{"compound": "CS14", "space_group": "R-3m", "system": "at 6 GPa", "method": "HSE06+D3", "theoretical bandgap [eV]": 3.21}
{"compound": "Ba4SeTe3", "space_group": "Pmmm", "system": "at 3 GPa", "method": "r2SCAN", "lowest ω_opt(Γ) (< 0 if imaginary) [cm⁻¹]": 41.51, "mean high-frequency relative permittivity": 5.465, "orientationally averaged refractive index in the long-wavelength limit": 2.338}
{"compound": "Cu3O", "space_group": "P-31m", "system": "at 3 GPa", "method": "PBEsol", "lowest ω_opt(Γ) (< 0 if imaginary) [cm⁻¹]": 106.2}
{"compound": "AlBGa4N6", "space_group": "R3", "method": "HSE06", "mean atomic volume [A^3/atom]": 10.1}